Simulation summary

| Crystal | Space group | System | Method | Remark | Result |
|---|---|---|---|---|---|
| cobalt-doped penta-PdSe2 monolayer, cobalt on the palladium site, free-standing | - | - | HSE06 | a hybrid suits the metal reservoir poorly; not checked against measurements | formation energy when neutral (from hcp Co and fcc Pd) 0.51 eV |
| vacant O site near the boundary between non-crystalline SiO2 and non-crystalline InGaZnO4 (model 2) | - | distance to interface 2 = 0.5 Å, in a-SiO2, nearest neighbors 1 × Si, 2 × Zn | HSE06 | one site in one model; this method missed its lab check | isotropic Si-29 hyperfine coupling of the atom with the most spin (charge state +1) -933.3 MHz |
| β-Si3N4 | P63/m | interstitial N, charge 0, spin 1/2, about Cs symmetry, nucleus: N with 1 N at 1.31 Å and 2 Si at 1.70 to 1.75 Å, part of the defect, 1.31 Å from the atom with the most spin | r2SCAN on HSE06 geometries | in a test radical the isotropic part was over 25% off the all-electron value | isotropic ¹⁴N hyperfine coupling a 21.7 MHz; axial ¹⁴N hyperfine coupling b (A∥ = a + 2b) 21.0 MHz |
| Ge(100)-(2×1) with the dangling bond of each dimer atom saturated by H | - | band of the antisymmetric Mo-O stretch of O bonded to Mo (one mode per cell) at the reacting site after the step Ge-H* + MoO2Cl2 → Ge-MoO2Cl* + HCl, slab model with a cell area of 1.3 nm² | PBEsol | not checked against measurements; the product may have lower forms | infrared intensity (per cell, field normal to the surface) 6.5 km/mol |
| gaseous WF4(NH2) | - | name: amidotetrafluorotungsten | binary-encounter-Bethe (BEB) theory on Hartree-Fock orbitals with an ωB97M-V threshold | not checked against measurements; Hartree-Fock's electronic state may differ from DFT's | total electron-impact ionization cross section at 70 eV 8.82 Å²; total electron-impact ionization cross section at 100 eV 9.48 Å²; total electron-impact ionization cross section at 200 eV 8.69 Å²; total electron-impact ionization cross section at 500 eV 5.73 Å²; total electron-impact ionization cross section at 1000 eV 3.65 Å² |
| CH3CH2CH_ads on ruthenium (0001) | - | - | RPBE//rev-vdW-DF2 | the same calculation in rev-vdW-DF2 missed its lab check | formation energy (against CH4(g) and H2(g)) 2.51 eV |
| gas-phase reaction HCl + SiF(OSiH3)3 → HF + SiCl(OSiH3)3 | - | second reactant: a molecular model of a fluoride; surface modeled: silica | ωB97X-D3(BJ) | - | H-F distance (new bond in the first product) 0.93 Å; H-F Mayer bond order (new bond in the first product) 0.97; Si-Cl distance (new bond in the second product) 2.06 Å; Si-Cl Mayer bond order (new bond in the second product) 1.12; Hirshfeld charge on the Si at the reaction site in the second product 0.57 e |
| silanol-terminated SiO2(101) in the α-cristobalite structure, αOH = 4.9 OH/nm² (single silanols only) | - | reaction O-Hf(NEtMe)3* + N2H4 → O-Hf(NEtMe)2(NHNH2)* + HNEtMe (co-reactant's ligand exchange; following O-H* + Hf(NEtMe)4 → O-Hf(NEtMe)3* + HNEtMe; the grafted Hf is bonded to one O and one OH of the surface), 1.63 nm² simulation cell | r2SCAN+rVV10 | this method missed its lab check on barriers; a barrierless path may exist; a higher saddle may lie on the way; a lower path may exist | activation barrier (from the adsorbed state) 1.21 eV; transition-state energy (relative to the separated reactants) 0.11 eV |